DFT results

crystal	system	theory	remark	result
loss of one H atom from adsorbed N2H4 to the Ru(10-15) surface, leaving NH2NH* and H*	-	rev-vdW-DF2	not checked against measurements	reaction energy at infinite separation of the adsorbed species -0.56 eV
α-cristobalite SiO₂(101) slab terminated with NH₂ at 4.9 groups/nm²	reaction NH2* + BuSH → SBu* + NH3 (BuSH = butanethiol), lateral cell area: 1.63 nm²	HSE06-D3(BJ)//r2SCAN+rVV10	not checked against measurements; the gaseous product is hardly bound there; the slab has a lower form; the surface is metastable, as it has a lower form	energy of the adsorbed products relative to the separated reactants -0.03 eV
clean (110) facet of Mo	reaction [C4H7O]* + Mo(cht)(CO)3 → [C4H7O]Mo(cht)(CO)2* + CO (Mo(cht)(CO)3 = tricarbonyl(cycloheptatriene)molybdenum) at a full inhibitor layer of butanal (bound by butanal → C4H7O* + ½ H2; 5.9 per nm²), less one molecule per cell,, lateral cell area: 1.54 nm²	optB88-vdW//r2SCAN+rVV10	not checked against measurements; a spectator ligand has slipped on or left its metal	energy of the adsorbed products relative to the separated reactants 0.99 eV; E(separated products) − E(separated reactants) 1.21 eV
bond cleavage in CH₂CC* yielding CH₂* and C2* on a hexagonal MoSi₂(101̄1) surface terminated by Si atoms	-	r2SCAN+rVV10//rev-vdW-DF2	not checked against measurements	reaction energy at infinite separation of the adsorbed species 0.01 eV
clean (110) facet of Cu	reaction BuSH → SH* + C4H9* (BuSH = butanethiol), lateral cell area: 1.08 nm²	RPBE//r2SCAN+rVV10	not checked against measurements	energy of the adsorbed products relative to the separated reactants -0.34 eV
clean (0001) facet of Co	reaction Ru(EtCp)(NC4H4) → C11H12NRu* + H* (by C-H scission; Ru(EtCp)(NC4H4) = (ethylcyclopentadienyl)(pyrrolyl)ruthenium), lateral cell area: 0.84 nm²	rev-vdW-DF2//r2SCAN+rVV10	not checked against measurements	energy of the adsorbed products relative to the separated reactants -1.91 eV
otherwise Cl-covered Si(001)-2×1	reaction SiCl2(g) → SiCl2* (addition to dangling bonds; the Si atom bridges the two sites) at the two atoms of one dimer (bare Si and bare Si), 2.36 nm² cell	HSE06-D3(BJ)//r2SCAN+rVV10 with a ωB97M-V cluster correction	not checked against measurements	reaction energy from separated reactants to product -2.26 eV
otherwise clean Ge(001)-2×1	reaction Cl* + H* → HCl(g) (recombinative desorption) at neighbouring atoms of two dimers in one row (Ge-Cl and Sn-H), 2.56 nm² cell	r2SCAN+rVV10	not checked against measurements	reaction energy including product desorption 1.37 eV; reaction energy to the adsorbed products, before desorption 1.02 eV; desorption energy of the volatile product 0.35 eV